Hg2 Mg3 Se3 Te2 (Cm) by r2SCAN meta-GGA -> bulk modulus K 44 GPa
Bi1 F6 K1 Rb2 (R3) by DFT (PBEsol) (remark: doubtful: the cell and its end members may not have kept one structure) -> formation energy referenced to the R3 phases of Rb3BiF6 and K3BiF6 1.043 meV atom⁻¹